{"formula": "trigonal CdPbSe₂", "sg": "P3m1", "xc": "rSCAN", "remark": "doubtful: it includes the strain energy of another functional's geometry", "formation energy [eV/atom]": -0.57}